Calculated properties

Task: estimate the LAK ΔSCF on r2SCAN geometries result for an O atom (neighbours Ga at 1.87 Å (which has 4 O), Ga at 1.98 Å (4 O), Ga at 1.99 Å (4 O), In at 2.28 Å (6 O); H at 2.28 Å; 2.28 Å from the defect) at an O vacancy holding two H (charge 0; as two H on metals; the missing O was bonded to 3 Ga; nearest metals Ga at 2.0 Å, Ga at 2.1 Å, Ga at 2.5 Å, Ga at 3.4 Å and In at 3.5 Å) in a-InGaO (In:Ga = 1:5) (remark: not checked against measurements; a learned potential made the glass).
Answer: O 1s chemical shift in binding energy, referenced to the average of all O sites in the defect-free film 0.33 eV

Task: estimate the r2SCAN on HSE06 geometries result for a complex of a missing O atom and Ti substituting for Hf in ferroelectric orthorhombic HfO2 (charge +1, spin 1/2, on the O site with 4 Hf at a mean 2.18 Å, about C1 symmetry, nucleus: O with 1 Ti at 1.91 Å and 2 Hf at 2.12 to 2.13 Å, 1.91 Å from the atom with the most spin) (remark: the electron may be partly the host's own).
Answer: quadrupolar coupling constant χ of oxygen-17 1.51 MHz and spin density integrated over the atom's Voronoi cell -0.006 electrons